Computed values

| crystal | space group | case | theory | remark | substitution energy [eV] |
|---|---|---|---|---|---|
| Sn2Ge3Si7 | Cm, no. 8 | As on the Ge site (next to 2 Ge and 2 Si), site fraction 1/9 | MACE-MPA-0 (machine-learned potential) | - | 0.07 |
| alpha-cristobalite germanium oxide | - | In on the Ge site, site fraction 1/8 | DFT (r2SCAN) | - | 3.49 |
| RaAs3 | C2/m | La substituting for Ra, 1 in 8 | rMS-RPBEl | doubtful: it includes the strain energy of another functional's geometry | -0.05 |
| AgCu2 | Fd-3m, no. 227 | In on the Ag site, site fraction 1/8 | DFT (PBEsol) | doubtful | -0.28 |
| MgV2O4 | I41/amd | Hf substituting for V, 1 in 8 | hybrid DFT (HSE06) | doubtful: it includes the strain energy of another functional's geometry | -1.33 |
| rocksalt hafnium monocarbide | Fm-3m, no. 225 | Ag on the Hf site, site fraction 1/16 | DFT (PBEsol) | - | 7.25 |
| Nb6RhAu | Pm-3 | Zr substituting for Nb, 1 in 24 | DFT (PBEsol) | - | -0.22 |
| Co2AsTe2 | - | Al on the As site in a sheet, site fraction 1/7 | DFT (PBEsol) | - | 0.27 |
| Ag3VTe4 | Pmn21, no. 31 | Br on the Te site (site 3 of 3), site fraction 1/16 | DFT (PBEsol) | - | -0.87 |
| Y8CSe3S4 | R-3m, no. 166 | Lu on the Y site (next to 3 S and 3 Se), site fraction 1/16 | r2SCAN+D3(BJ)-ATM | - | 0.38 |
| In2BiSbTe4 | P2/m | I substituting for Te (next to 2 Bi, 3 In and 1 Sb), 1 in 16 | SevenNet-l3i5+D3(BJ) (machine-learned potential) | - | -0.27 |
| HfZr2SSe5 | P3m1, no. 156 | Br on the Se site (site 3 of 5), site fraction 1/20 | OFR2 | doubtful: it includes the strain energy of another functional's geometry | -0.07 |
| wurtz-kesterite Li2ZnSnSe4 | - | Te on the Se site (site 2 of 4), site fraction 1/16 | rSCAN | doubtful: it includes the strain energy of another functional's geometry | 0.66 |
| Cs4HClBr2 | P2/m, no. 10 | Te on the Br site (site 2 of 2), site fraction 1/8 | DFT (PBEsol) | - | 3.16 |
| Sc4ZrNi2Bi | Fmmm, no. 69 | Sb on the Bi site, site fraction 1/4 | PET-OMat-S (machine-learned potential) | - | -0.71 |
| BaW4O12 | Im-3m, no. 229 | Mo on the W site, site fraction 1/8 | r2SCAN+SOC | - | 0.74 |
| Zr6N | C2/m, no. 12 | As on the N site, site fraction 1/4 | DFT (PBEsol) | - | 3.52 |
| YZn6Ga2 | P4/mmm, no. 123 | La on the Y site, site fraction 1/4 | PET-OMAD-S (machine-learned potential) | - | 0.00 |
| Ti2Rh2CoCuAl2 | P-4m2, no. 115 | Ga on the Al site, site fraction 1/8 | SevenNet-0 (machine-learned potential) | - | 0.41 |
| MgSc3Ru2 | P4/mmm, no. 123 | Pt on the Ru site, site fraction 1/8 | SevenNet-0 (machine-learned potential) | - | -1.68 |
| ordered Sr0.75Ca0.25Al2 | Cm, no. 8 | Zr on the Sr site (next to 12 Al, 1 Ca and 3 Sr), site fraction 1/9 | PET-OMat-S (machine-learned potential) | - | 0.19 |
| In2GaP2As | Cm, no. 8 | Cd on the In site (next to 1 As and 3 P), site fraction 1/12 | PET-OMat-S+D3(BJ) (machine-learned potential) | - | 0.59 |
| SnGe5 | P63mc, no. 186 | Bi on the Ge site (site 4 of 5), site fraction 1/40 | WC | doubtful: it includes the strain energy of another functional's geometry | 0.76 |
| Rb2TiF5 | P4/mmm, no. 123 | Sn on the Ti site, site fraction 1/4 | DFT (r2SCAN) | - | 4.83 |
| CaRhN | P42/mmc, no. 131 | Ga on the Rh site, site fraction 1/8 | MACE-MPA-0 (machine-learned potential) | - | 0.03 |
| 9R-barium ruthenate | R-3m, no. 166 | As on the Ru site (site 2 of 2), site fraction 1/6 | r2SCAN+SOC | doubtful: it includes the strain energy of another functional's geometry | -0.10 |
| Ca3As2P | P-62m, no. 189 | Li on the Ca site (site 2 of 2), site fraction 1/18 | DFT (r2SCAN) | - | 2.05 |
| CuSbS | Pnma, no. 62 | Bi on the Sb site, site fraction 1/8 | r2SCAN+D3(BJ) | - | 0.15 |
| magnesium silicide | Fm-3m, no. 225 | Sn on the Si site, site fraction 1/16 | DFT (PBEsol) | - | -0.01 |
| AgCuHgSnS4 | I-4, no. 82 | In on the Sn site, site fraction 1/4 | PET-MAD-S 1.6 (machine-learned potential) | - | -0.46 |
| CaY2Al9 | R-3m, no. 166 | W on the Ca site, site fraction 1/4 | BLYP | doubtful: it includes the strain energy of another functional's geometry | 2.34 |
| Y8GeTe3Se3 | R-3m, no. 166 | S on the Te site, site fraction 1/6 | DFT (PBEsol) | - | -1.31 |